gaseous RuI4⁻, sextet, anion of: ruthenium tetraiodide by ωB97X-D3(BJ) (remark: a ground state's spin is unsure) -> Ru-I distance (center to ligand) 2.612 Å, smallest I-Ru-I angle 109 degrees, largest I-Ru-I angle 110 degrees